(010) ordered InP₀.₂₅As₀.₇₅ surface (space group Cm), 4.3-Å-thick slab by r²SCAN => computed bandgap energy 1.9 eV